First-principles data

Within ωB97M-V/SMD//B3LYP-D4, the first transition state in the aqueous cleavage of the Si-O bond of Si(OH)3-OGa(OH)2(H2O) (a cluster model of a silicate of Ga) by F⁻ (3 further explicit waters, etchant at 1 mol/L, associative path; at this point: Si-F forms) is found to have a Si-O WBO (bond to leaving group) of 0.59, an IAO charge on the central Si atom of 1.92 e, an IAO charge q(O) of the leaving atom of -0.85 e and a Wiberg bond order of the Si–F bond being formed of 0.17. the exit-channel complex of the gas-phase RuCl2(CO)3 + H → RuCl(CO)3 + HCl abstraction (spin doublet) was studied in PW6B95-D3(BJ)//ωB97X-D3(BJ) (remark: not checked against measurements), where its enthalpy relative to the separated reactants at 298 K equals -178.2 kJ/mol. Within r²SCAN+rVV10, the reaction Hf* + 4 F* + 3 CF3COOH(g) → Hf vacancy + HfF(CF3COO)3(g) + 3 HF(g) at a top Hf atom (originally bonded to 6 F) on HfF4(100) facet (1.52 nm^2 surface supercell) (remark: this method missed its lab check on which materials etch) is found to have a ΔE_rxn per atom removed (overall reaction) of 4.09 eV. The reaction O-Sn(NMe2)3* + NH3 → O-Sn(NH2)(NMe2)2* + HNMe2 (co-reactant's ligand exchange; following O-H* + Sn(NMe2)4 → O-Sn(NMe2)3* + HNMe2; the grafted Sn is bonded to one O of the surface) on α-cristobalite SiO2(101) with 4.9 single Si-OH groups per nm² (periodic surface cell, 1.63 nm²) was studied in RPBE//r²SCAN+rVV10 (remark: r2SCAN+rVV10 missed its lab check on barriers), where its energy barrier measured from the adsorbed state equals 0.80 eV, its ETS − E(separated reactants) equals 0.46 eV, its backward barrier from the adsorbed products equals 0.50 eV and its overall activation energy, largest rise from any state to a later one, with desorption included equals 0.80 eV. Al(NMe2)3 adsorbed on Si0.5Ge0.5(100)-(2×1), with one H on each dimer atom (coverage 0.82 per nm², reacted: 1 of its N on 1 Si, its Al on 1 Ge, inserted into a surface bond, and in the surface 1 Ge-Si bond opened) was studied in RPBE-D3//r²SCAN+rVV10 (remark: not checked against measurements; one random arrangement of the alloy; counts from the monomer, though the vapour can be largely dimers; other products may be lower), where its reactive adsorption energy relative to the gas-phase molecule (negative = exothermic) equals -0.79 eV. Within CCSD(T)//ωB97X-D3(BJ), the gas-phase ion-pair dissociation e⁻ + InH2Br → InH2⁺ + Br⁻ + e⁻ (remark: not checked against measurements) is found to have a thermodynamic threshold (T = 0 K) of 7.08 eV. An oxygen divacancy in sapphire (alumina) (ground-state configuration in each charge state) was studied in HSE06 (remark: not checked against measurements), where its defect relaxation volume for q = 0 equals -2.0 Å^3, its rate of change of formation energy with (001) in-plane biaxial tensile strain at charge 0 equals 65 meV/%, its lowest slope of formation energy vs. tensile strain among defect orientations, uniaxial stress along [100], charge 0 equals -2 meV/% and its strain derivative of the defect formation energy for uniaxial stress along [100] (tensile strain positive), charge state 0, maximum over defect orientations equals 44 meV/%. the (010) 180° DW in polar Pca21-phase ZrO2 (with the tetragonal pattern reversed and the polar layers shifted by half a cell, strained across the polar axis by -1.5% along a and 0% along b) was studied in PBEsol (remark: not checked against measurements; the cell's two walls differ), where its domain-wall energy equals 175.3 mJ/m² and its domain-wall migration barrier for a one-step shift of the whole wall, with O staying in its cation tetrahedron equals 285.8 mJ/m². the gas-phase reaction MoOF4 + Si(OSiH3)3 → MoOF3 + SiF(OSiH3)3 (second reactant: a molecular model of an E′ centre, which is a threefold Si with an unpaired electron; surface modeled: silica) was studied in PW6B95-D3(BJ)//ωB97X-D3(BJ) (remark: not checked against measurements), where its enthalpy of reaction at 298 K equals -258.7 kJ/mol. the reaction H2* → 2 H* on Ir(111) precovered with 1.2 (MeCp) per nm² (cell cross-section 1.61 nm^2) was studied in RPBE//rev-vdW-DF2 (remark: a stray imaginary mode, so a lower structure may lie near; the saddle is mainly another motion than the bond's breaking), where its activation energy from the adsorbed reactant equals 0.23 eV, its transition-state energy relative to the separately adsorbed products equals 0.79 eV and its apparent activation energy relative to the gas-phase reactant equals 0.25 eV. Within PBEsol, polar Pca2₁ HfO2 containing Ca on 3.12% of cation sites together with compensating O-site vacancies on 1.56% of O sites (+1% biaxially strained (001) film, disorder represented by a single Hf31CaO63 SQS, concerted polarization flip, polar and spacer layers exchanging roles) (remark: the same calculation in r2SCAN+rVV10 missed its lab check; real films switch at far lower fields) is found to have an intrinsic switching field from the maximum slope of the energy path, forward of 25.4 MV/cm and a backward-switching intrinsic Ec, from the steepest gradient of the energy–polarization path of 18.1 MV/cm. Within r²SCAN, wurtzite GaN with La on 25% of the cation sites (stress-free, one quasi-random Ga36La12N48 cell) (remark: the same calculation in HSE06 missed its lab check) is found to have a calculated VBM–CBM gap (counting any defect levels) of 1.56 eV. Within ωB97X-D3(BJ), gaseous GeH(NMe2)2⁻ (singlet, anion of: bis(dimethylamido)hydridogermanium) is found to have an energy of zero-point vibrations of 4.604 eV. TiO2:Sc (rutile, 2 Sc_Ti + 1 V_O in 8 f.u.) (lowest arrangement found, (110) film clamped to the lattice of RuO2, space group Imm2) was studied in r²SCAN+rVV10 (remark: not checked against measurements; for one orientation of the dopants), where its fraction of O character at the top of the valence band equals 0.98, its fractional contribution of titanium to the conduction band edge equals 0.87 and its fractional contribution of oxygen to the conduction band edge equals 0.09. The reaction FC6H4NH2 → C6H5FN* + H* (by N-H scission, opening one of the surface's Si-N bonds) on a-Si3N4 surface bearing 4.3 NH2 groups and 4.3 NH groups per nm² (10 Pa gas pressure, 1.16 nm² cell) was studied in transition-state theory on HSE06-D3(BJ)//r²SCAN+rVV10 (remark: r2SCAN+rVV10 missed its lab check on sticking probabilities; a lower path may exist; its edge-sharing tetrahedra may be unusually reactive; one patch of a glass that a learned potential made; the adsorbed and transition states count from slightly different forms of the surface; the product can fall back, so it assumes a further step that takes 1 s; the slab has a lower form), where its log10 of the net rate per site in s⁻¹ at 150 °C, ignoring competing reactions equals -8.1, its log10 of the net rate per site in s⁻¹ at 250 °C, ignoring competing reactions equals -7.1, its log10 of the net rate per site in s⁻¹ at 350 °C, ignoring competing reactions equals -8.0 and its log10 of the net rate per site in s⁻¹ at 450 °C, ignoring competing reactions equals -8.8. Within vdW-DF2, MoF6 on θ = 0.25 ML O (hcp hollows, 2×2) on Ru(0001) (coverage 0.99 × 10¹⁴ cm⁻², molecular state) (remark: not checked against measurements; partly dissociated, with a bond stretched by over 18%) is found to have an adsorption energy E_ads (negative = exothermic) of -0.46 eV. Within LDA, layered hexagonal (held flat) Ga0.75Sc0.25N with In on 8.33% of the cation sites (stress-free, one quasi-random Ga32Sc12In4N48 cell) (remark: not checked against measurements) is found to have a ΔE relative to wurtzite of 245.7 meV per formula unit. Within rev-vdW-DF2 on r²SCAN+rVV10 geometries, one Ir atom on free-standing monolayer 1T-HfSe2 with one Se vacancy in the upper face (remark: the same calculation in r2SCAN+rVV10 missed its lab check) is found to have a binding strength at the deepest site, measured from the isolated atom (positive if bound) of 7.49 eV and an energy change from an adatom on the pristine sheet to the most stable site of -2.11 eV. An In atom (neighbours O at 2.17, 2.19, 2.22, 2.24, 2.24 and 2.25 Å; nearest metal Ga at 2.93 Å; 2.3 Å from the defect) at interstitial H (charge +1; as a hydroxyl; nearest metals In at 2.3 Å, Ga at 2.6 Å, In at 2.6 Å, In at 2.7 Å and Ga at 2.9 Å) in a-In–Ga–Zn–O with cation ratio In:Ga:Zn = 2:2:1 was studied in HSE06 on r²SCAN geometries (remark: such values missed their lab check, which had only other elements; a learned potential made the glass), where its C_Q (e²qQ/h) of ¹¹⁵In equals -119 MHz and its asymmetry parameter of the nuclear quadrupole interaction equals 0.20. Within HSE06 on r²SCAN+rVV10 geometries, 2D SnS (monolayer, SnS prototype) (biaxial strain ε = -4%, uniform polarization switching, fixed cell) (remark: not checked against measurements; not at this method's own saddle) is found to have a barrier to polarisation reversal of 36.60 meV per 4-atom cell. the gas-phase ion-pair formation e⁻ + TiCpBr2 → TiCpBr⁺ + Br⁻ + e⁻ was studied in ωB97M-V//ωB97X-D3(BJ) (remark: not checked against measurements), where its thermodynamic threshold (T = 0 K) equals 7.21 eV. tetragonal HfO2:La,Ta (P42/nmc, 3.12% La and 3.12% Ta relative to all cations) (unstressed, disorder represented by a single Hf30LaTaO64 quasirandom cell) was studied in LDA (remark: not checked against measurements; the tetragonal cell is distorted, and is tetragonal only on average), where its calculated VBM–CBM gap (counting any defect levels) equals 3.92 eV. The reaction SiH2(NEt2)2 → SiH(NEt2)2* + H* (SiH2(NEt2)2 = bis(diethylamino)silane) on bare W(110) (1.13 nm² cell) was studied in r²SCAN+rVV10, where its Bader net atomic charge of the reacting Si at the saddle point equals 1.89 e and its Bader net atomic charge of the reacting H at the saddle point equals -0.39 e. Within LAK on r²SCAN geometries, an In atom (with a share of the trapped electrons; neighbours O at 2.17 and 2.22 Å; nearest metal Zn at 3.21 Å; 3.54 Å from the defect) at interstitial H (charge -1; as a hydroxyl; nearest metals Ga at 2.4 Å, Ga at 2.5 Å, Zn at 2.5 Å, Zn at 3.2 Å and In at 3.4 Å) in amorphous InGaZnO4 with a low mass density of 4.75 g cm⁻³ (remark: such values missed their lab check, which had only other elements; a learned potential made the glass; metals trap two of the electrons, and in HSE06 such forms are almost never as stable as charge +1; includes a lasting rearrangement of the glass) is found to have a C_Q (e²qQ/h) of ¹¹⁵In of -399 MHz and an asymmetry parameter of the nuclear quadrupole interaction of 0.89. A Ga atom (bonded to 4 O; 3.70 Å from the defect) at interstitial H (charge -1; as H on metal; nearest metals Ga at 1.7 Å, In at 2.0 Å, Ga at 2.7 Å, In at 3.3 Å and In at 3.3 Å) in a-In-Ga-O (cation ratio In:Ga = 1:1) was studied in r²SCAN (remark: such values missed their lab check; a learned potential made the glass; usually not the lowest form at this charge; the sign means little, as η is near 1), where its nuclear quadrupole coupling constant C_Q of ⁷¹Ga equals 12.5 MHz and its asymmetry parameter of the nuclear quadrupole interaction equals 0.90. Within RPBE, tantalum in Im-3m ((112)[11-1] shear loading, all other σij = 0) (remark: the structure may change to another form before the highest stress) is found to have a true shear stress at a shear strain of 11.4% of 4.41 GPa, a true shear stress at a shear strain of 12.2% of 4.54 GPa, a true shear stress at a shear strain of 14% of 5.21 GPa, a true shear stress at a shear strain of 17.5% of 7.12 GPa, a true shear stress at a shear strain of 21% of 9.01 GPa and a true shear stress at a shear strain of 24.5% of 10.2 GPa. the gas-phase reaction HfMe4 + NH3 → HfMe3(NH2) + CH4 was studied in transition-state theory on r²SCAN-D4//PBE0-D3(BJ) (remark: not checked against measurements; the barrier from the reactants' complex may be much higher), where its common logarithm of the pseudo-unimolecular rate constant in s⁻¹ at 200 °C with the co-reactant at 100 Pa equals 0.0, its common logarithm of the pseudo-unimolecular rate constant in s⁻¹ at 300 °C with the co-reactant at 100 Pa equals 0.6 and its common logarithm of the pseudo-unimolecular rate constant in s⁻¹ at 400 °C with the co-reactant at 100 Pa equals 1.1. Li on Be's site in wurtzite BeO in P63mc (charge -1, no free-carrier scattering, 1e20 defects/cm³) was studied in HSE06 (partly with r²SCAN force constants) + T-matrix and Boltzmann transport (remark: the same calculation in r2SCAN missed its lab check on dopants that give free carriers), where its mode-averaged phonon scattering rate at 3 THz due solely to defect-induced mass disorder equals 0.0024 ns⁻¹, its mode-averaged phonon scattering rate at 4 THz due solely to defect-induced mass disorder equals 0.0076 ns⁻¹, its mode-averaged phonon scattering rate at 6 THz due solely to defect-induced mass disorder equals 0.039 ns⁻¹, its mode-averaged phonon scattering rate at 8 THz due solely to defect-induced mass disorder equals 0.13 ns⁻¹, its mode-averaged phonon scattering rate at 12 THz due solely to defect-induced mass disorder equals 1.1 ns⁻¹ and its mode-averaged phonon scattering rate at 16 THz due solely to defect-induced mass disorder equals 1.1 ns⁻¹. An Au vacancy in AuAl in P21/m (2e Au site with nearest neighbour Al at 2.61 Å (β = 92°)) was studied in LAK + defect scattering theory (remark: not checked against measurements), where its Δρ0,avg/c in the dilute limit equals 7.93 μΩ cm per at.%. Within HSE06 on r²SCAN geometries, Ta-substituted SnO2 (P42/mnm, Sn-site dopant fraction x = 6.25%, N_Ta = 1.7×10²¹ cm⁻³) (neutral dopants arranged periodically, fixed undoped r2SCAN cell, without spin-orbit interaction) (remark: not checked against measurements) is found to have an electron Fermi energy (EF − Ec) with the donors replaced by host atoms and their electrons compensated by jellium of 1.672 eV. The reaction HfCl* + F* + SiCl4(g) → HfCl2* + SiFCl3(g) at a top Hf atom (originally bonded to 6 F) on amorphous HfOF2 (a-HfOF2) (1.39 nm^2 surface supercell) was studied in rev-vdW-DF2//r²SCAN+rVV10 (remark: not checked against measurements; one site of one small amorphous model), where its ΔE_uptake of the ligand equals -0.23 eV. Within transition-state theory on r²SCAN+rVV10, PCl3 adsorbed on a-HfO2 with a surface OH coverage of 6.7 per nm² (10 Pa gas pressure, 1.19 nm² cell) (remark: not checked against measurements; one patch of a glass that a learned potential made) is found to have a base-10 logarithm of the equilibrium fractional coverage of the intact adsorbate at 250 °C, without reactions of -5.4.